Simulation summary

bilayer of GaSe-type Ga2SSe (S-Ga-Ga-Se from the bottom) on GaSe-type Ga2SSe (Se-Ga-Ga-S from the bottom) in AbbA AbbA stacking, site order: bottom to top, uppercase = anion / rev-vdW-DF2 (remark: not checked against measurements; sensitive to the choice of valence shells) / energy relative to AbbA BccB stacking 69.57 meV per unit cell / interlayer spacing between the facing atomic planes 3.755 Å